r2SCAN+rVV10 predicts that ZrCl<sub>4</sub> on C(111):H (diamond, one H per topmost C) (coverage 1.14 per nm², intact) has a closest nonbonded contact between adsorbate Zr and surface H of 3.44 Å and a largest Zr-Cl bond length change upon adsorption of 0.003 Å.
HSE06 band edges on the r2SCAN+rVV10 line-up predicts that a shorted capacitor of monoclinic (P21/c) Hf0.5Zr0.5O2 (001) between Ni(001) electrodes (8 cation planes thick, ordered alloy, clamped to the polar phase's lattice, twofold axis a along the polar phase's long axis, fcc Ni strained to fit the film, abrupt single-domain model) (remark: this method missed its lab check) has an interfacial E<sub>C</sub> − E<sub>F</sub> (top and bottom average) of 1.62 eV and a two-interface average hole barrier Φ<sub>h</sub> of 3.85 eV.
r²SCAN predicts that Al at the C position in 4H-SiC [P6<sub>3</sub>mc] (on the hexagonal site of C, net spin 2 μB at charge +1 and 1 μB at charge 0) (remark: the same atoms are lower as another defect; the spin is unsure; such values missed their lab check) has a 0 K emission peak width (FWHM) for capture of a CBM electron by the +1 charge state of 0.37 eV and a full width at half maximum of the emission band at 0 K for hole capture at charge 0 of 0.37 eV.
r²SCAN gives AlSb:Ge (F-43m, [Ge] = 1.1×10²¹ cm⁻³, 6.25% of the Al sublattice) (periodic array of neutral dopants, at the undoped r2SCAN+rVV10 lattice, no spin-orbit coupling) (remark: not checked against measurements) a dopant-induced VB edge shift (host-core reference) of -0.033 eV, an unfolded weight at the valence band edge E<sub>v</sub> of 99 %, an atom-projected weight of Ge at the valence band edge E<sub>V</sub> of 1.2 % and an exchange splitting of the valence band maximum (minority minus majority spin) of 0.012 eV.
PBE0-D3(BJ) on r2SCAN+rVV10 geometries predicts that one N2 molecule in amorphous Y2Si2O7 (at one cell's bottleneck, in a ring of 2 Y, 3 Si and 5 O atoms, centred 1.71 Å from the nearest atom of the undisturbed glass, closest contact N to O 2.18 Å) (remark: not checked against measurements; a learned potential made the glass) has a permeation barrier (highest point on the lowest-barrier path through the glass, relative to the free gas) of 2.52 eV and a diffusion energy barrier ΔE<sub>diff</sub> (top of the easiest pathway through the glass, with the lowest-energy site as zero) of 2.21 eV.
B3LYP-D4/C-PCM with 12 explicit outer waters predicts that [Cr(C<sub>2</sub>O<sub>4</sub>)(OH)(H<sub>2</sub>O)<sub>3</sub>] in aqueous solution (octahedral, quartet, ligand bound by 2 carboxyl O; ligand, in any protonation state: oxalate) has an average Cr–O bond distance for coordinated carboxy groups of 1.989 Å, a mean bond length ⟨Cr–OH⟩ of 1.922 Å, an average Cr–O distance to the coordinated water molecules of 2.023 Å, a total number of HBs donated to the outer solvating waters of 7 and a number of HOH···solute hydrogen bonds from the outer waters of 6.
r2SCAN+rVV10 predicts that ZrCl4 adsorbed on Cu(100), with half a layer of Cl in fourfold hollows (c(2×2)) (coverage 0.99 per nm², intact) (remark: not checked against measurements) has an adsorption energy (negative if bound) of -0.46 eV.
HSE06 on r2SCAN geometries predicts that an O atom (bonded to 1 In and 2 Ga; 2.85 Å from the defect) at an O vacancy holding two H (charge +2; as one H on metal and a hydroxyl; the missing O was bonded to 2 In and 2 Ga; nearest metals Ga at 1.8 Å, In at 2.4 Å, Ga at 2.4 Å, In at 2.4 Å and Ga at 3.4 Å) in amorphous In-Ga mixed oxide with a molar In-to-Ga ratio of 3:1 (remark: such values missed their lab check; a learned potential made the glass) has a ¹⁷O quadrupolar coupling constant C_Q of 3.61 MHz.
HSE gives Nb at the Mg position in MgO [Fm-3m] (net spin 0 μB at charge +3 and 1 μB at charge +2) (remark: such energies were too low in their lab check) a vertical emission energy for radiative electron capture at charge state +3 of 2.62 eV, a vertical absorption energy for exciting an electron from the defect at charge +2 to the conduction band of 5.14 eV, a vertical emission energy for radiative hole capture at charge state +2 of 1.40 eV and a vertical absorption energy for exciting a valence band electron to the defect at charge +3 of 3.92 eV.
PBEsol ΔSCF on r2SCAN+rVV10 geometries gives a surface Ga atom (bonded to 4 O, and to 2 O of the adsorbate; 1.9 Å below the adsorbate-free surface's top heavy atom) beside the adsorbed product of the step OH* + AcOH → OAc* + H2O on OH-terminated β-Ga<sub>2</sub>O<sub>3</sub>(010) with 5.8 terminal and 5.8 bridging hydroxyls per nm² (coverage 0.73 per nm²) (remark: its lab check passed, but had no case like this; its calibration, in a metal, may not carry over; the product may have lower forms) a Ga 2p3/2 BE (vs. E<sub>vac</sub> of the adsorbate-free surface, one-point calibration to experiment) of 1122.29 eV.
r²SCAN gives (111) cleavage with Zr replacing Rh atoms at the fracture plane in Rh [Fm-3m] (4.0 Zr per nm² or 1 per 4 primitive cells of the plane, neutral cell, cut between atomic planes 2.19 Å apart) (remark: this method missed its lab check; r2SCAN probably overstates the clean faces' magnetism) a change in relaxed work of separation per Zr atom (bulk-to-surface segregation energy, negative if embrittling) of -0.12 eV and a relative change in relaxed cleavage energy compared with the pristine crystal of -1.7 %.
DD-RSH-CAM predicts that interstitial Ni in YAG (Al<sub>5</sub>Y<sub>3</sub>O<sub>12</sub>) [Ia-3d] (remark: a lower state may be missing; a further charge may be stable; this method missed its lab check) has a q<sub>min</sub> (lowest stable charge state) of 0.00 e.
RPBE//rev-vdW-DF2 gives P(CH<sub>3</sub>)<sub>2</sub> on the θ-CuAl<sub>2</sub>(101) surface terminated by Al and Cu (remark: the same calculation in rev-vdW-DF2 missed its lab check) a formation energy (gas-phase references: CH<sub>4</sub>, PH<sub>3</sub>, H<sub>2</sub>) of 0.67 eV.
r2SCAN+rVV10//rev-vdW-DF2 predicts that the reaction SiF3CH3* → CH3* + SiF3* on Si/Ti-terminated Ti5Si3(0001) (remark: not checked against measurements; run without spin, with rev-vdW-DF2's change with spin added; the program warned about an electronic state) has a reaction energy relative to isolated adsorbed species, without coadsorbate interactions of -1.01 eV.
HSE06 ΔSCF on r2SCAN geometries predicts that a metal with a share of the trapped electrons at an O vacancy (charge 0) in a-In–Ga–Zn–O with cation ratio In:Ga:Zn = 5:1:6 (remark: not checked against measurements; a learned potential made the glass; some sites may ionize in a larger cell; some sites include a lasting rearrangement of the glass) has a maximum ΔE<sub>B</sub>(In 3d) over 26 In-occupied sites, referenced to the mean for In in the defect-free film of 0.17 eV, a site-to-site variation (1σ) in the In 3d core-level shift across the 26 sites where the atom in question is In of 0.30 eV, a mean In 3d binding energy of the 14 sites bound to 3 O minus that of all In atoms in the defect-free film of -0.35 eV, a mean In 3d binding energy of the 9 sites bound to 4 O minus that of all In atoms in the defect-free film of -0.37 eV, a mean In 3d binding energy of the 3 sites bound to 5 O minus that of all In atoms in the defect-free film of -0.22 eV and a site-averaged Zn 2p CLS (9 Zn sites, site BE minus mean Zn BE in the defect-free film) of 0.04 eV.
optB88-vdW//rev-vdW-DF2 gives the surface reaction Ir(hfac)(CO)<sub>2</sub>* -> Ir(CF<sub>3</sub>C(O)CC(CF<sub>3</sub>)O)(CO)<sub>2</sub>* + H* over the (211) facet of Ir precovered with 7.7 O per nm² (1.82 nm² cell, hfac: hexafluoroacetylacetonate) (remark: the same calculation in rev-vdW-DF2 missed its lab check on clean surfaces' barriers; the barrier may be far too high, as the path may not begin at the reactant's lowest pose; it binds differently on the clean surface) a ΔE<sub>TS</sub> relative to the clean surface (gas-phase reference for both) of 3.84 eV.
HSE predicts that hydrogen at an interstitial site near the junction of orthorhombic-phase Hf<sub>0.5</sub>Zr<sub>0.5</sub>O<sub>2</sub>(100) and amorphous Al<sub>2</sub>O<sub>3</sub> (0.9 Å into the orthorhombic Hf0.5Zr0.5O2 from interface 2, bonded to 1 O at charge +1, bonded to 1 Al + 1 Hf + 1 Zr at charge -1) (remark: one site in one model) has a net spin moment of the cell at charge +1 of 0.00 μB, a minimum bond length at the H atom (H–O bond), charge state +1 of 0.963 Å and an atomic charge of H in the intrinsic atomic orbital basis, charge state +1 of 0.35 e.
HSE06-D3(BJ)//r2SCAN+rVV10 predicts that the reaction O-H* + SiH4 → O-SiH3* + H2 (first ligand exchange) on hydroxylated monoclinic HfO2(-111), with 2.3 terminal OH and 2.3 bridging OH per nm² (1.31 nm² cell) (remark: not checked against measurements) has a binding energy of the reactant to the surface (negative if bound) of -0.66 eV, an energy of reaction ΔE<sub>r</sub> (reactants and products both separated) of -1.09 eV, a ΔE from infinitely separated reactants to infinitely separated products for the best of the sites tested of -1.30 eV, a ΔE<sub>rxn</sub> from separated reactants to products still adsorbed on the surface of -1.18 eV and an E<sub>des</sub> of the gas-phase product of 0.09 eV.
rev-vdW-DF2//r2SCAN+rVV10 gives the reaction GaCl3(g) + H* → GaCl2* + HCl(g) (exchange with a surface group; the molecule's Cl atom bonds to the surface group's H atom, and the rest of the molecule stays on the surface) at a surface N atom on H-precovered InN(000-1) (H on three top atoms in four, 1.30 nm² cell) (remark: not checked against measurements) an E<sub>ads</sub> of the unreacted molecule (negative = bound) of -3.12 eV, an E<sub>rxn</sub> (separated products vs. separated reactants) of -0.17 eV, a reaction energy to the adsorbed product state, referenced to the separated reactants, before desorption of -0.53 eV and a desorption energy of the gas-phase product of 0.36 eV.
r2SCAN+rVV10 predicts that N at the Te position in BiSbTe<sub>3</sub> [P2/m] (an ordered alloy, on the 2n site with 1 Sb + 2 Bi neighbours at a mean 3.04 Å) has a Bader charge of the N atom in charge state -1 of -1.39 e.
r2SCAN with a full core hole gives an O atom (neighbours Ga at 1.96 Å (which has 4 O), Ga at 2.00 Å (4 O), In at 2.15 Å (5 O), In at 2.23 Å (6 O); 2.98 Å from the defect) at an O vacancy (charge +2; the missing O was bonded to 1 In and 2 Ga; nearest metals In at 2.2 Å, Ga at 2.4 Å, Ga at 2.8 Å, In at 2.9 Å and In at 3.4 Å) in amorphous In-Ga mixed oxide with a molar In-to-Ga ratio of 1:1 (1 eV broadening, energy scale calibrated to ZnO's measured peak) (remark: not checked against measurements; a learned potential made the glass; includes a lasting rearrangement of the glass) a peak absorption cross section at the oxygen K edge (1st peak out of 2) of 2.09 Mb and an oxygen K-edge photoabsorption cross section at peak 2 of 2 of 0.69 Mb.
rev-vdW-DF2 on r2SCAN+rVV10 geometries gives one Ar atom in WO<sub>3</sub> in the amorphous state (remark: not checked against measurements; a learned potential made the glass; its cells are open ones, with large voids; in some cells one of the path's saddles is unconfirmed, so the barrier may be too low, or counted from a lower form of the glass, or a lower path may be missing, or the top is approximate, as no saddle converged) a median diffusion barrier over 3 cells (highest point on the lowest-barrier path through the glass, relative to the lowest-energy site) of 0.15 eV.
HSE gives C at the O position neighboring Zr at the Si position in alpha-quartz SiO<sub>2</sub> [P3<sub>2</sub>21] (charge +1, spin 1/2, about C1 symmetry, nucleus: O with 1 C at 1.35 Å and 1 Si at 1.65 Å, 1.35 Å from the atom with the most spin) (remark: a lower, rearranged state exists) an isotropic ¹⁷O HFCC of -15.6 MHz, an anisotropic ¹⁷O hyperfine coupling constant b (A∥ = a + 2b) of -23.2 MHz, a nuclear quadrupole coupling constant of ¹⁷O of -9.47 MHz, a quadrupolar asymmetry parameter η<sub>Q</sub> of 0.47, a net unpaired spin inside the atomic Voronoi polyhedron of 0.127 electrons and a s-orbital spin population in the atom's PAW sphere of 0.002 electrons.
ωB97M-V/C-PCM//B3LYP-D4 predicts that Si–Si bond cleavage in the silicon cluster model Si(OH)<sub>3</sub>-Si(OH)<sub>3</sub> by HF<sub>2</sub>⁻ in aqueous solution (3 further explicit waters, etchant at 1 mol/L, associative path) (remark: this method missed its lab check; the change with temperature is unreliable) has a log10 of the reaction rate per bond in 1/s from the Eyring equation at 80 °C with 1 M etchant of 1.7.
rev-vdW-DF2 with HSE06 band edges gives Nb at the Ga position in zinc-blende GaSb (with the pure elements as reservoirs) (remark: an unsure finite-size correction; not checked against measurements) a midgap formation energy of 2.49 eV and a lowest-formation-energy charge state at midgap of 0.00 e.
r2SCAN-D4//ωB97X-D3(BJ) gives gaseous Cr(CO)4(NMe3) (name: tetracarbonyl(trimethylamine)chromium) (remark: not checked against measurements; the double hybrid and the other functionals disagree; a ground state's spin is unsure) an adiabatic ionisation energy of 7.29 eV.
PBEsol on r2SCAN geometries gives an additional sodium atom in the amorphous TaN matrix (relaxed from the largest voids, mean over sites) (remark: the same calculation in r2SCAN missed its lab check; a learned potential made the glass; an estimate, as the glass settled further at some sites; single hops understate the barrier to diffusion) an insertion energy at the transition state of the easiest hop, with respect to bulk Na of 2.72 eV.
r²SCAN gives V_Si near the SiO<sub>2</sub>/Si<sub>0.5</sub>Ge<sub>0.5</sub>(001) interface (Si<sub>0.5</sub>Ge<sub>0.5</sub> strain-relaxed) (0.8 Å into the Si0.5Ge0.5 from interface 2, at a site bonded to 1 Ge + 2 O + 1 Si) (remark: one site in one model; the defect moves or rebonds away from this site; the same calculation in HSE06 missed its lab check) an energy of the -1/-2 transition level relative to the valence-band edge of Si<sub>0.5</sub>Ge<sub>0.5</sub> of 0.41 eV.
HSE06 ΔSCF on r2SCAN geometries predicts that a Ga atom (neighbours O at 1.89, 1.92, 1.92 and 1.98 Å; H at 1.75 Å; nearest metal Ga at 2.98 Å; 1.75 Å from the defect) at interstitial H (charge -1; as H on metal; nearest metals Ga at 1.7 Å, In at 1.8 Å, Zn at 3.0 Å, In at 3.0 Å and Zn at 3.1 Å) in a-In–Ga–Zn–O with cation ratio In:Ga:Zn = 2:1:2 (remark: not checked against measurements; a learned potential made the glass; usually not the lowest form at this charge; includes a lasting rearrangement of the glass; without the cell's charged background, about 0.2 eV higher per unit of positive charge) has a Ga 2p core-level binding energy shift relative to the Ga average in the defect-free film of 0.00 eV.
r²SCAN gives an N vacancy with added F near the interface of Si3N4 on the polar faces of GaN (5.1 Å into the amorphous Si3N4 from interface 1, the Ga face, (0001), of GaN against Si3N4) (remark: one site in one model; one charge is only metastable; includes a wider rearrangement of the stack; the same calculation in HSE06 missed its lab check) an energy of the +2/0 transition level relative to the valence-band edge of GaN of 2.51 eV.
HSE06 on r2SCAN geometries predicts that the 48 Zn atoms in amorphous Ga-Zn mixed oxide with a molar Ga-to-Zn ratio of 1:2 (defect-free, quenched sample 3) (remark: such values missed their lab check; a learned potential made the glass) has an average absolute nuclear quadrupole coupling constant C_Q of ⁶⁷Zn across all sites of 22.1 MHz, a mean absolute ⁶⁷Zn quadrupolar coupling constant C_Q over the 38 sites coordinated by 4 O atoms of 22.8 MHz and a mean absolute ⁶⁷Zn quadrupolar coupling constant C_Q over the 10 sites coordinated by 5 O atoms of 19.7 MHz.
B3LYP-D4/C-PCM predicts that Si–C scission (cluster: Si(OH)<sub>2</sub>F-CH<sub>3</sub>, model for: low-k OSG, etchant: aq. NH<sub>2</sub>O⁻) (3 further explicit waters, etchant at 1 mol/L, associative path) (remark: this method missed its lab check; B3LYP-D4 and ωB97M-V disagree, so the saddle may be misplaced) has a rise in G at 25 °C evaluated between the same two points as the ωB97M-V barrier of 178.8 kJ/mol.